orthorhombic intermetallic Ta$_{2}$W (Cmcm, No. 63)
functional: DFT-r2SCAN
interband ε2 (0.5 eV): 76
interband ε2 (0.75 eV): 54
interband ε2 (1 eV): 30
interband ε2 (1.25 eV): 19
interband ε2 (1.5 eV): 16
interband ε2 (2 eV): 18

tetragonal P$_{3}$SY$_{4}$ (I4/mmm, No. 139)
functional: DFT-r2SCAN
width of hyperbolic range: 0.00 eV
mean interband ε2 from 800 to 2500 nm: 1.1